Crystal	Symmetry	Case	Theory	Result
V4InC3	P63/mmc	(0001) in-plane biaxial strain of +1.5%	PET-OMAD-S (machine-learned potential)	strain energy 5.151 meV atom⁻¹; mean biaxial stress (tension positive) 4.971 GPa
NaLiTaNbO6	R3	(11-20) plane strained biaxially by +3%, remaining dimensions unchanged	revPBE	strain energy 12.94 meV atom⁻¹; mean biaxial stress (tension positive) 5.128 GPa
LaLuSi2O7	C2	+4.5% [100]/[010] shear strain	GGA-PBEsol	strain energy 3.881 meV atom⁻¹; shear stress 2.055 GPa
In3GaP2As2	Cm	+1.6% biaxial strain in the (010) plane	GGA-PBE	strain energy 4.763 meV atom⁻¹; mean biaxial stress (tension positive) 1.808 GPa
GeSi2O6	C2	uniaxial strain ∥ [100]: +2.4%	rigid-ion Morse (force field)	strain energy 1.401 meV atom⁻¹; σ (uniaxial, tension positive) 1.453 GPa
pyrophanite (MnTiO3)	R-3	(0001) in-plane biaxial strain of -1.5%	rigid-ion Morse (force field)	strain energy 5.885 meV atom⁻¹; mean biaxial stress (tension positive) -5.705 GPa
Na2SiO3	Cmc21	(010) in-plane biaxial strain of +2.4%	GGA-PBEsol	strain energy 4.751 meV atom⁻¹; mean biaxial stress (tension positive) 2.571 GPa
Ga3AlN4	P3m1	(0001) in-plane biaxial strain of +2%	GFN1-xTB (tight binding)	strain energy 6.517 meV atom⁻¹; mean biaxial stress (tension positive) 3.904 GPa
In2Al2N3As	Cm	+2.4% uniaxial strain along [010], other dimensions held	GGA-PBEsol	strain energy 5.229 meV atom⁻¹; σ (uniaxial, tension positive) 4.703 GPa
In7PAs3Sb3	Imm2	(001) plane strained biaxially by -3%, remaining dimensions unchanged	PET-OMAD-S (machine-learned potential)	strain energy 19.76 meV atom⁻¹; mean biaxial stress (tension positive) -3.699 GPa
ScGaO3	C2/m	+1.12% [001]/[010] shear strain	GGA-PBEsol	strain energy 0.278 meV atom⁻¹; shear stress 0.654 GPa
CoFe3B4	Pm	-1.2% biaxial strain in the (010) plane	MACE-MPA-0 (machine-learned potential)	strain energy 2.312 meV atom⁻¹; mean biaxial stress (tension positive) -4.059 GPa
WMoAl10	P312	(0001) in-plane biaxial strain of -1%	EAM (force field)	strain energy 1.519 meV atom⁻¹; mean biaxial stress (tension positive) -1.501 GPa
Sr2RuSnO6	C2/m	uniaxial strain ∥ [001]: +1%	SevenNet-l3i5 (machine-learned potential)	strain energy 0.767 meV atom⁻¹; σ (uniaxial, tension positive) 1.865 GPa
SnSSe	R3m	uniaxial strain ∥ [1-100]: -1.6%	GGA-PBEsol	strain energy 1.295 meV atom⁻¹; σ (uniaxial, tension positive) -1.025 GPa
LaLuO3	P3m1	uniaxial strain ∥ [0001]: -1%	r²SCAN	strain energy 0.698 meV atom⁻¹; σ (uniaxial, tension positive) -1.181 GPa